DFT results

compound	symmetry	theory	result
Ba1 Ga2 Ir2	Fddd, #70	r2SCAN	bulk modulus 94 GPa
defect chalcopyrite CdIn2Te4	I-4	r2SCAN+rVV10	magnetization M 0.00 Bohr magnetons per atom